First-principles data

tetragonal Fe$_{2}$CaSiP (I4mm, no. 107) was studied in LDA+SOC, where its density of states within about 0.2 eV of the Fermi level equals 0.800 states/eV per atom.
The (010) surface of GaNbO4 (Pnc2) (4.7 Å film) was studied in r²SCAN, where its computed smallest direct gap equals 4.004 eV.